Compound & Space group & Case & Method & Remark & Result \\
\hline
spinel CdIn$_{2}$O$_{4}$ & Fd$\bar{3}$m & - & PBEsol & - & polycrystalline longitudinal elastic wave velocity v$_{l}$ 5.388 km s⁻¹; transverse sound velocity v$_{t}$ of the polycrystalline aggregate 2.557 km s⁻¹; Debye temperature Θ$_{D}$ from the average sound velocity 356.5 K \\
Bi3SbS6 & - & (110) film, about 8 Å thick (on the ordered crystal's own axes) & HSE06 & - & calculated lowest direct bandgap 1.290 eV \\
HfZrTiPd$_{4}$As$_{4}$ & Pm & scandium atom occupying a zirconium lattice site (Sc$_{\mathrm{Zr}}$), 1 in 4 & HSE06 & - & calculated electronic gap between occupied and empty levels 0.000 eV \\
Sr$_{3}$Ca$_{3}$As$_{4}$P$_{2}$ & P$\bar{6}$2m & neutral vacancy on the phosphorus sublattice (V$_{\mathrm{P}}$), 36-atom cell & rSCAN & - & calculated electronic gap between occupied and empty levels 0.173 eV \\
Mn$_{3}$Fe$_{6}$PdNi$_{2}$ & P4mm & germanium atom occupying a nickel lattice site (Ge$_{\mathrm{Ni}}$) (next to 8 Fe and 4 Mn), 1 in 8 & r²SCAN+rVV10 & - & near-Fermi-level density of states (DOS, window half-width ≈ 0.4 eV) 0.601 states/eV per atom; spin polarization near E$_{F}$ -48.82 %; maximum local spin moment 3.606 Bohr magnetons \\
Mo & Im-3m & Sc substituting for Mo, 1 in 32 & OFR2 & doubtful & near-Fermi-level density of states (DOS, window half-width ≈ 0.4 eV) 0.594 states/eV per atom \\
Ca$_{4}$MgTe$_{5}$ & R$\bar{3}$m & neutral vacancy on the tellurium sublattice (V$_{\mathrm{Te}}$) (site 1 of 3), 30-atom cell, from the pure elements & TM & - & formation energy 4.1 eV \\
Al5PAsSb3 & R3m & - & r2SCAN & - & cell length a 4.199 Å; lattice constant c 51.54 Å \\
Ba$_{2}$TbSbO$_{6}$ (110) & Fm$\bar{3}$m & 8.9 Å film & PBEsol & doubtful: the run may have ended in a false, metastable or unconverged electronic or spin state & WF 3.5 eV \\
NiAuIn$_{2}$ & - & (11$\bar{2}$0)-cut slab, about 8 Å thick & MGGAC & - & WF 4.4 eV \\
Pt2Te3 & C2/m & Ge substituting for Pt (next to 3 Pt and 3 Te), 1 in 12 & vdW-DF3-opt1 & - & near-Fermi-level density of states (DOS, window half-width ≈ 0.4 eV) 0.398 states/eV per atom \\
SrAuAs & P$\bar{6}$m2 & zinc atom occupying a gold lattice site (Zn$_{\mathrm{Au}}$) (site 2 of 2), 1 in 12 & SevenNet-l3i5 (machine-learned potential) & - & substitutional energy 0.1 eV \\